Simulation summary

H adatom on Ru(0001) precovered with 12.6 O atoms per nm², slab area 1.59 × 10⁻¹⁴ cm² per cell | optB88-vdW//rev-vdW-DF2 (remark: the same calculation in rev-vdW-DF2 missed its lab check on clean surfaces; the clean surface's cell may differ in width) | change in adsorption energy from the clean surface (positive if weaker): 0.51 eV
NH₃(ads) on NH-precovered Rh(111) with a NH areal density of 7.9 × 10^14 cm⁻², slab area 1.01 × 10⁻¹⁴ cm² per cell | optB88-vdW//rev-vdW-DF2 (remark: the same calculation in rev-vdW-DF2 missed its lab check on clean surfaces; it binds differently on the clean surface) | change in adsorption energy from the clean surface (positive if weaker): 0.77 eV
Mo(C₆H₆)(CO)(ads) on O-precovered Mo(110) with an O areal density of 8.0 × 10^14 cm⁻², slab area 1.12 × 10⁻¹⁴ cm² per cell | RPBE//rev-vdW-DF2 (remark: the same calculation in rev-vdW-DF2 missed its lab check on clean surfaces; the layer rearranges into a higher form than its reference, and a lower one may exist; close to its periodic image, so may depend on the cell's size; it binds differently on the clean surface) | change in adsorption energy from the clean surface (positive if weaker): 1.01 eV
MoO2Cl2 adsorbed on Si-terminated tetragonal MoSi2(112) precovered with 16.9 Si per nm², 1.24 nm² cell | r2SCAN+rVV10//rev-vdW-DF2 (remark: the same calculation in rev-vdW-DF2 missed its lab check on clean surfaces; the surface itself rearranges; the layer rearranges into a lower form than its reference; an adsorbed state may be short-lived; the layer has a lower arrangement that the search missed) | change in adsorption energy from the clean surface (positive if weaker): 0.53 eV
Co(iPr-amd)2 adsorbed on Si-terminated CoSi2(111) precovered with 16.1 Si per nm², 1.49 nm² cell, iPr-amd: N,N'-diisopropylacetamidinate | r2SCAN+rVV10//rev-vdW-DF2 (remark: the same calculation in rev-vdW-DF2 missed its lab check on clean surfaces; may be bound too weakly, as this method favours another spin; it binds differently on the clean surface) | change in adsorption energy from the clean surface (positive if weaker): 1.44 eV
Co(CH₂CHCH₂)(CO)₃ adsorbate on the Co/Si-terminated CoSi(100) slab with a pre-existing Si adlayer of 14.1 atoms nm⁻², slab area 1.56 × 10⁻¹⁴ cm² per cell | r2SCAN+rVV10//rev-vdW-DF2 (remark: the same calculation in rev-vdW-DF2 missed its lab check on clean surfaces; the energy of spin polarization is rev-vdW-DF2's; an adsorbed state may be short-lived; the slab's lower magnetic state isn't used; it binds differently on the clean surface) | change in adsorption energy from the clean surface (positive if weaker): 1.72 eV
Al(CH₃)₃ on the Al/Ni-terminated (110) surface of NiAl at an initial CH₃ coverage of 7.5 nm⁻², slab area 0.94 × 10⁻¹⁴ cm² per cell | r2SCAN+rVV10//rev-vdW-DF2 (remark: the same calculation in rev-vdW-DF2 missed its lab check on clean surfaces; it binds differently on the clean surface) | change in adsorption energy from the clean surface (positive if weaker): 0.42 eV
RuO₄ adsorbate on Al-terminated RuAl(100) bearing 22.3 Ru atoms nm⁻², slab area 1.07 × 10⁻¹⁴ cm² per cell | optB88-vdW//rev-vdW-DF2 (remark: the same calculation in rev-vdW-DF2 missed its lab check on clean surfaces; the program warned about an electronic state; it may split as it lands; the surface itself rearranges; the layer is metastable) | change in adsorption energy from the clean surface (positive if weaker): -0.06 eV
H₂ on MeCp-covered Ir(111) (MeCp coverage 2.5 nm⁻²), slab area 1.61 × 10⁻¹⁴ cm² per cell | optB88-vdW//rev-vdW-DF2 (remark: the same calculation in rev-vdW-DF2 missed its lab check on clean surfaces; the clean surface's cell may differ in width) | change in adsorption energy from the clean surface (positive if weaker): -0.04 eV
HCl adsorbate on the NiSi(111) slab with mixed Ni–Si termination and a pre-existing O adlayer of 10.4 atoms/nm², slab area 1.16 × 10⁻¹⁴ cm² per cell | optB88-vdW//rev-vdW-DF2 (remark: the same calculation in rev-vdW-DF2 missed its lab check on clean surfaces; the surface itself rearranges; the layer rearranges into a lower form than its reference; the layer has a lower arrangement that the search missed; the search may have missed a lower arrangement of the layer; may include a further rebuilding of the surface; it binds differently on the clean surface) | change in adsorption energy from the clean surface (positive if weaker): -0.03 eV